Computed values

## Ba2SiS [Cmcm]
r2SCAN+rVV10 results
elastic shear modulus: 21.3 GPa
modulus of elasticity in tension: 54.0 GPa
Poisson's coefficient ν: 0.27
ρ: 4.27 g/cm3
bulk modulus B: 38.1 GPa
universal anisotropic index: 1.1